First-principles data

r²SCAN+rVV10 gives the europium tin iodide Eu3SnI8 (space group R-3m) a depth of the opposite-spin VBM below the overall VBM of 1.97 eV and an E_CBM(opposite spin) − E_CBM of 0.00 eV.
r²SCAN+U gives Ni2Fe3Cr(PO4)6 (space group R3) a depth of the opposite-spin VBM below the overall VBM of 0.07 eV and an E_CBM(opposite spin) − E_CBM of 2.01 eV.
r²SCAN gives the sodium chromium hydride Na3CrH6 (space group R-3) a depth of the opposite-spin VBM below the overall VBM of 0.65 eV and an E_CBM(opposite spin) − E_CBM of 0.16 eV.
r²SCAN+U predicts that the rubidium cerium indium bromide Rb2CeInBr6 (space group P21/c) has a depth of the opposite-spin VBM below the overall VBM of 0.24 eV and an E_CBM(opposite spin) − E_CBM of 0.86 eV.
r²SCAN+U gives the lanthanum chromium oxide LaCrO4 (space group P21/c) a depth of the opposite-spin VBM below the overall VBM of 2.10 eV and an E_CBM(opposite spin) − E_CBM of 0.90 eV.
r²SCAN+rVV10 gives the francium lithium europium chloride Fr2LiEuCl6 (space group Fm-3m) a depth of the opposite-spin VBM below the overall VBM of 0.20 eV and an E_CBM(opposite spin) − E_CBM of 4.09 eV.
r²SCAN+rVV10 predicts that C6H10GdN3O11P2 (space group C2/c) has a depth of the opposite-spin VBM below the overall VBM of 0.03 eV and an E_CBM(opposite spin) − E_CBM of 0.01 eV.
r²SCAN+U gives the rubidium manganese fluoride Rb3MnF7 (space group P4/mbm) a depth of the opposite-spin VBM below the overall VBM of 0.00 eV and an E_CBM(opposite spin) − E_CBM of 0.60 eV.
r²SCAN+U predicts that MgMnTi(PO4)3 (space group Cc) has a depth of the opposite-spin VBM below the overall VBM of 0.97 eV and an E_CBM(opposite spin) − E_CBM of 1.02 eV.
r²SCAN+U+rVV10 predicts that Tl3MnIn3Cl8 (space group R-3m) has a depth of the opposite-spin VBM below the overall VBM of 0.13 eV and an E_CBM(opposite spin) − E_CBM of 0.01 eV.
r²SCAN+rVV10 predicts that RbGeVSe3 (space group P21/m) has a depth of the opposite-spin VBM below the overall VBM of 0.15 eV and an E_CBM(opposite spin) − E_CBM of 0.84 eV.
r²SCAN+U predicts that the barium plutonium titanium oxide Ba2PuTiO6 (space group Fm-3m) has a depth of the opposite-spin VBM below the overall VBM of 1.06 eV and an E_CBM(opposite spin) − E_CBM of 0.79 eV.
r²SCAN+U predicts that SrCa7Mn7TiO24 (space group R3m) has a depth of the opposite-spin VBM below the overall VBM of 0.05 eV and an E_CBM(opposite spin) − E_CBM of 0.00 eV.
r²SCAN+U+rVV10 predicts that the lithium tungsten bromide Li2WBr6 (space group R-3) has a depth of the opposite-spin VBM below the overall VBM of 0.57 eV and an E_CBM(opposite spin) − E_CBM of 1.18 eV.
r²SCAN+rVV10 gives the potassium magnesium plutonium selenide K2MgPu2Se6 (space group C2/m) a depth of the opposite-spin VBM below the overall VBM of 0.49 eV and an E_CBM(opposite spin) − E_CBM of 1.39 eV.
r²SCAN+rVV10 gives the rubidium mercury protactinium chloride Rb2HgPaCl6 (space group R3) a depth of the opposite-spin VBM below the overall VBM of 1.74 eV and an E_CBM(opposite spin) − E_CBM of 0.37 eV.